DFT results

TiOBr in Pmmn, free-standing 2D crystal, 2 layers | r2SCAN+rVV10 | work function: 4.84 eV
MoPt2-type VPt2 in Immm, (001) surface, 4.2 Å film | DFT-PBE | work function: 5.47 eV